DFT results

r2SCAN+rVV10//rev-vdW-DF2 run on the reaction H2* → 2 H* on Ir(211) precovered with 2.2 (Cp) per nm², 1.82 nm² cell (remark: the same calculation in rev-vdW-DF2 missed its lab check on clean surfaces' barriers; the saddle is mainly another motion than the bond's breaking) finished: reverse barrier referenced to the products adsorbed separately = 1.31 eV
RPBE//rev-vdW-DF2 run on HCOOH(ads) → HCO(ads) + OH(ads) on Cp-precovered Mo(321) (2.4 (Cp) per nm²), lateral cell area: 1.67 nm² (remark: the layer rearranges into a lower form than its reference; the layer has a lower arrangement that the search missed) finished: reverse barrier referenced to the products adsorbed separately = 1.79 eV